Calculated properties

orthorhombic Rh-Sn-Pb compound RhSnPb [#46] / GGA-PBEsol / calculated energy band gap: 0.0 eV
stibnite Sb2S3, Zn substitutional on Sb (Zn_Sb) (5-fold site), 1 in 16 / r²SCAN+D3(BJ) / energy of substitution: 0.4 eV
Chevrel-phase Mo6LaSe8, Br substitutional on Se (Br_Se) (4-fold site), 1 in 16 / r²SCAN+SOC (remark: doubtful: it includes the strain energy of another functional's geometry) / energy of substitution: 0.1 eV
HfTiCu [P4/nmm] / PBEsol+SOC / electronic DOS in a window of about ±0.2 eV centered on the Fermi energy: 0.612 states/eV per atom
tetragonal strontium scandium antimonide SrScSb [#129], (100) slab, 11.3 Å film / MGGAC / ionisation energy: 3.5 eV
tetragonal La-Ir-Rh-Ga compound La2IrRh3Ga4 [#115], neutral Ga vacancy defect (v_Ga) (next to 1 Ga, 2 Ir and 2 Rh), 30-atom cell / r²SCAN / electronic DOS in a window of about ±0.4 eV centered on the Fermi energy: 0.476 states/eV per atom
monoclinic ordered Hf0.125Ti0.875N [#12] / HSEsol / electronic DOS in a window of about ±0.4 eV centered on the Fermi energy: 0.325 states/eV per atom
LaCo2SiP [I4mm], (100) surface, 7.9 Å film / r²SCAN / electronic DOS in a window of about ±0.2 eV centered on the Fermi energy: 0.555 states/eV per atom / spin polarization near E_F: 5.64 % / largest local spin magnetic moment μ_spin: 0.347 μB
monoclinic Ba-Sr-Au compound Ba4SrAu [#11], (110) slab, 10.6 Å film / HSE / workfunction: 2.4 eV
GeBiSbSe4 [Pm] / rev-vdW-DF2 (remark: doubtful: the gap is so narrow that the bands may be inverted) / electron effective mass: 0.18 m_e
GaSF, neutral S vacancy defect (v_S) in a sheet, 48-atom cell, from the pure elements / r²SCAN / energy of formation: 3.5 eV
Ca3AgIn2 [P4/mmm] / rev-vdW-DF2 (remark: doubtful: it includes the strain energy of another functional's geometry) / formation energy per atom: -0.4 eV per atom
Ba2SrAg6 [P-31m], neutral H interstitial, 27-atom cell, from the pure elements / GGA-PBEsol / energy of formation: 0.0 eV
tetragonal Mg-Zr compound Mg3Zr4 [#139], (001) slab, 16.9 Å film / r²SCAN / surface formation energy: 1.0 J/m²
ilmenite CdSnO3 [R-3], Gd substituting for Cd, 1 in 8 / DD-PBE0 / calculated HOMO-LUMO gap: 0.000 eV
tetragonal Ag2Cs3Cl3I2 [#139] / HSE / calculated density: 3.830 g/cc / average nearest-neighbor distance: 3.015 angstrom / lattice parameter a: 5.528 angstrom / c lattice constant: 27.66 angstrom / average distance from I to its 4 nearest neighbors: 2.963 angstrom
orthorhombic lutetium manganese carbide LuMn2C2 [#70] / MACE-MPA-0 (machine-learned potential) / atomic volume: 11 Å³/atom
Fe-Ni compound Fe7Ni2, slab model of the (0001) surface, about 7 Å thick ({111} on the underlying cubic axes), with Ru for the outermost Fe / r²SCAN (remark: doubtful) / workfunction: 4.1 eV
cubic Zr-Ir-Co compound ZrIrCo4 [#216], neutral Ir vacancy defect (v_Ir), 24-atom cell / PBEsol+DMFT / maximum long-time d-shell magnetic moment in the paramagnetic phase: 0.691 μB / max. instantaneous d moment: 1.566 μB
tetragonal Ta-Rh-Al compound TaRh4Al5 [#123], Co substitutional on Al (Co_Al) (site 1 of 3), 1 in 20 / r²SCAN / lattice parameter a: 2.954 angstrom / c lattice constant: 15.87 angstrom / mean distance between the dopant and its 8 nearest neighbours: 2.586 angstrom / per-atom volume change ΔV/V_0: -0.158 %
trigonal Nb4Ta4CN3 [#156], neutral C on the N site (C_N) (site 3 of 3), 48-atom cell / r²SCAN / electronic DOS in a window of about ±0.4 eV centered on the Fermi energy: 0.397 states/eV per atom
monoclinic TiTl2Cl2Br4 [#12] / HISS+SOC / calculated minimum direct band gap: 3.135 eV / harmonic average of the effective mass of holes over crystal directions: 0.855 m_e
Au8SiGeO8 [P-4] / r²SCAN (remark: doubtful: two programs disagree under PBEsol) / formation energy per atom: -0.7 eV per atom
Sc4Ru3Si [P4/mmm] / GGA-PBEsol / electronic DOS in a window of about ±0.4 eV centered on the Fermi energy: 0.540 states/eV per atom